DFT results

HSE06 predicts that the (11-20) face of Al2NP in P3m1, No. 156 (8.6 Å thick film) has a calculated minimum direct energy gap of 1.983 eV.